{"compound": "a single Al adatom on Cu(110) under 3% of biaxial tension", "method": "transition-state theory on RPBE with r2SCAN+rVV10's prefactor", "remark": "not checked against measurements; the adatom is metastable, as it's lower once it enters or rearranges the surface", "rate per path of hopping in the easiest direction (25 °C) [s⁻¹]": 5.6e+09, "rate per path of hopping in the easiest direction (100 °C) [s⁻¹]": 2e+10, "rate per path of hopping in the easiest direction (250 °C) [s⁻¹]": 8.6e+10}
{"compound": "Bi adatom on Rh(110)", "method": "transition-state theory on r2SCAN+rVV10 with PBEsol's prefactor", "remark": "this method missed its lab check on barriers; the slab's magnetism may be an artefact", "rate per path of hopping in the easiest direction (25 °C) [s⁻¹]": 5100, "rate per path of hopping in the easiest direction (100 °C) [s⁻¹]": 240000, "rate per path of hopping in the easiest direction (250 °C) [s⁻¹]": 2e+07, "rate per path of hopping in the easiest direction (400 °C) [s⁻¹]": 2.3e+08}
{"compound": "isolated Ir adatom on an h-BN monolayer", "method": "transition-state theory on r2SCAN+rVV10", "remark": "this method missed its lab check on barriers; the search for paths was incomplete; functionals disagree on its spin", "rate per path of hopping in the easiest direction (25 °C) [s⁻¹]": 3.7e+09, "rate per path of hopping in the easiest direction (100 °C) [s⁻¹]": 1.4e+10, "rate per path of hopping in the easiest direction (250 °C) [s⁻¹]": 6.5e+10}
{"compound": "single Si adatom on clean TaC(100)", "method": "transition-state theory on r2SCAN+rVV10", "remark": "this method missed its lab check on barriers", "rate per path of hopping in the easiest direction (25 °C) [s⁻¹]": 20, "rate per path of hopping in the easiest direction (100 °C) [s⁻¹]": 3300, "rate per path of hopping in the easiest direction (250 °C) [s⁻¹]": 1.2e+06, "rate per path of hopping in the easiest direction (400 °C) [s⁻¹]": 3e+07}
{"compound": "a single Na adatom on Ir(100)", "method": "transition-state theory on r2SCAN+rVV10", "remark": "this method missed its lab check on barriers", "rate per path of hopping in the easiest direction (25 °C) [s⁻¹]": 1.1e+10, "rate per path of hopping in the easiest direction (100 °C) [s⁻¹]": 3.2e+10, "rate per path of hopping in the easiest direction (250 °C) [s⁻¹]": 1.1e+11}
{"compound": "Si adatom on Al(111)", "method": "transition-state theory on r2SCAN+rVV10", "remark": "this method missed its lab check on barriers; the prefactor is assumed, and may be tenfold off; only a scale, as the barrier is under 3 kT", "rate per path of hopping in the easiest direction (25 °C) [s⁻¹]": 7e+11, "rate per path of hopping in the easiest direction (250 °C) [s⁻¹]": 3.1e+12, "rate per path of hopping in the easiest direction (400 °C) [s⁻¹]": 5.3e+12}
{"compound": "Zr adatom on Pt(100)", "method": "transition-state theory on PBEsol with r2SCAN+rVV10's prefactor", "remark": "the same calculation in r2SCAN+rVV10 missed its lab check on barriers", "rate per path of hopping in the easiest direction (25 °C) [s⁻¹]": 2.7e-12, "rate per path of hopping in the easiest direction (100 °C) [s⁻¹]": 1.8e-07, "rate per path of hopping in the easiest direction (250 °C) [s⁻¹]": 0.059, "rate per path of hopping in the easiest direction (400 °C) [s⁻¹]": 67}
{"compound": "Au adatom on Os(0001)", "method": "transition-state theory on r2SCAN+rVV10", "remark": "this method missed its lab check on barriers; only a scale, as the barrier is under 3 kT", "rate per path of hopping in the easiest direction (250 °C) [s⁻¹]": 6e+10, "rate per path of hopping in the easiest direction (400 °C) [s⁻¹]": 1.2e+11}
{"compound": "Pb adatom on Au(100)", "method": "transition-state theory on RPBE with r2SCAN+rVV10's prefactor", "remark": "the same calculation in r2SCAN+rVV10 missed its lab check on barriers", "rate per path of hopping in the easiest direction (25 °C) [s⁻¹]": 3800, "rate per path of hopping in the easiest direction (100 °C) [s⁻¹]": 200000, "rate per path of hopping in the easiest direction (250 °C) [s⁻¹]": 1.9e+07, "rate per path of hopping in the easiest direction (400 °C) [s⁻¹]": 2.3e+08}
{"compound": "single Ti adatom on clean MgO(100)", "method": "transition-state theory on HSE06//r2SCAN+rVV10 with r2SCAN+rVV10's prefactor", "remark": "the same calculation in r2SCAN+rVV10 missed its lab check on barriers", "rate per path of hopping in the easiest direction (25 °C) [s⁻¹]": 7.5, "rate per path of hopping in the easiest direction (100 °C) [s⁻¹]": 1200, "rate per path of hopping in the easiest direction (250 °C) [s⁻¹]": 370000, "rate per path of hopping in the easiest direction (400 °C) [s⁻¹]": 9e+06}
{"compound": "individual gold atom adsorbed on the (0001) surface of ruthenium under an equibiaxial compressive strain of 3%", "method": "transition-state theory on r2SCAN+rVV10", "remark": "not checked against measurements", "rate per path of hopping in the easiest direction (25 °C) [s⁻¹]": 2.2e+10, "rate per path of hopping in the easiest direction (100 °C) [s⁻¹]": 4.7e+10}
{"compound": "F adatom on Pd(100)", "method": "transition-state theory on PBEsol", "remark": "the same calculation in r2SCAN+rVV10 missed its lab check on barriers; only a scale, as the barrier is under 3 kT", "rate per path of hopping in the easiest direction (250 °C) [s⁻¹]": 3.7e+11, "rate per path of hopping in the easiest direction (400 °C) [s⁻¹]": 6.7e+11}
{"compound": "individual platinum atom adsorbed on the (110) surface of tungsten under an equibiaxial compressive strain of 1.5%", "method": "transition-state theory on PBEsol with r2SCAN+rVV10's prefactor", "remark": "not checked against measurements", "rate per path of hopping in the easiest direction (25 °C) [s⁻¹]": 8.4, "rate per path of hopping in the easiest direction (100 °C) [s⁻¹]": 1400, "rate per path of hopping in the easiest direction (250 °C) [s⁻¹]": 450000, "rate per path of hopping in the easiest direction (400 °C) [s⁻¹]": 1.1e+07}
{"compound": "single Ge atom adsorbed on monolayer WSe2", "method": "transition-state theory on rev-vdW-DF2 with r2SCAN+rVV10's prefactor", "remark": "the same calculation in r2SCAN+rVV10 missed its lab check on barriers", "rate per path of hopping in the easiest direction (25 °C) [s⁻¹]": 7.6e+06, "rate per path of hopping in the easiest direction (100 °C) [s⁻¹]": 7.3e+07, "rate per path of hopping in the easiest direction (250 °C) [s⁻¹]": 9.7e+08, "rate per path of hopping in the easiest direction (400 °C) [s⁻¹]": 4.1e+09}
{"compound": "a single Al adatom on Ta(100)", "method": "transition-state theory on r2SCAN+rVV10", "remark": "this method missed its lab check on barriers", "rate per path of hopping in the easiest direction (25 °C) [s⁻¹]": 3.8e-12, "rate per path of hopping in the easiest direction (100 °C) [s⁻¹]": 2.9e-07, "rate per path of hopping in the easiest direction (250 °C) [s⁻¹]": 0.11, "rate per path of hopping in the easiest direction (400 °C) [s⁻¹]": 130}
{"compound": "isolated titanium adatom on TiN(111) with NH groups filling all nitrogen sites of the next growth layer", "method": "transition-state theory on RPBE", "remark": "the same calculation in r2SCAN+rVV10 missed its lab check on barriers; it has partly or wholly broken a bond of the surface; an idealized termination; the prefactor is assumed, and may be tenfold off", "rate per path of hopping in the easiest direction (25 °C) [s⁻¹]": 6.2e-12, "rate per path of hopping in the easiest direction (100 °C) [s⁻¹]": 5.2e-07, "rate per path of hopping in the easiest direction (250 °C) [s⁻¹]": 0.23, "rate per path of hopping in the easiest direction (400 °C) [s⁻¹]": 330}